Computed values

We ran PET-OMAD-S (machine-learned potential) on SnSi2CGe2 (#119) and found that its mean atomic volume is 18.8 Å3/atom.
We ran DFT (PBEsol) on a neutral Ga interstitial in Ga2AlP3 (Imm2) (30-atom cell, from the pure elements) and found that its E_form is 3.34 eV.